Computed values

clean (0001)-oriented α-Al2O3 surface, surface O atom (bonded to 3 Al, and to B of the adsorbate; 0.1 Å above the adsorbate-free surface's top heavy atom) beside intact adsorbed BMe3, at a coverage of 0.73/nm² / r2SCAN on r2SCAN+rVV10 geometries / ground-state q_Bader(O): -1.64 e / Bader charge of O with the core hole (hole charge included): -0.96 e